Within PBEsol, trigonal WCrSi4C6 [P3m1] is found to have an average volume per atom of 10.9 Å³/atom.
tetragonal BaLuTe2Cl [P4/mmm] was studied in PET-MAD-S 1.6 (machine-learned potential), where its average volume per atom equals 34.5 Å³/atom.